Calculated properties

With r2SCAN on r2SCAN+rVV10 geometries, we obtain for a C atom (in a molecule with no bond to the surface; bonded to N and 3 C; one of 2 alike) of intact adsorbed SiH2(NHtBu)2 on amorphous SiO2 with 4.1 OH per nm² (coverage 0.69 per nm²) (remark: one small patch, and a learned potential made the glass; the surface is metastable, as it has a lower form) an initial-state Bader charge of C (no core hole) of 0.42 e, a Q_Bader of C (final state, incl. core-hole charge) of -0.71 e, an extra electrons in the adsorbate's Bader volumes with the core hole relative to the ground state (overestimate of charge transfer) of 0.06 and a range of initial-state C 1s core-level shifts among like atoms (max − min) of 0.21 eV. With r2SCAN on r2SCAN+rVV10 geometries, we obtain for a C atom (bonded to 2 H, O and C) of intact adsorbed SiMe3(OEt) on bare Ru(0001) (coverage 0.99 per nm²) (remark: at best metastable, as a reacted form is lower) an initial-state Bader charge of C (no core hole) of 0.42 e, a Q_Bader of C (final state, incl. core-hole charge) of -0.61 e and an extra electrons in the adsorbate's Bader volumes with the core hole relative to the ground state (overestimate of charge transfer) of 0.43. With r2SCAN on r2SCAN+rVV10 geometries, we obtain for a C atom (in C6H5S; bonded to H and 2 C, and to Mo of the surface; C-C 1.43 to 1.46 Å, C-surface Mo 2.23 Å; one of 2 alike) of reacted PhSH (split into C6H5S (on Mo) and H (on Mo)) on clean Mo(110) surface (at a coverage of 0.89/nm²) (remark: other products may be lower) an initial-state Bader charge of C (no core hole) of -0.14 e, a Q_Bader of C (final state, incl. core-hole charge) of -1.29 e and an extra electrons in the adsorbate's Bader volumes with the core hole relative to the ground state (overestimate of charge transfer) of 0.87.